First-principles data

| Crystal | Symmetry | Functional | Result |
|---|---|---|---|
| tetragonal La2Zn4Al3Si | P-4m2 | r2SCAN | nearest neighbours (Zn–Al) 2.51 Å; nearest neighbours (Zn–Si) 2.57 Å; nearest neighbours (La–Zn) 3.28 Å |
| Ti4Sn2N | I4/mmm | r2SCAN | volume 17 Å³/atom |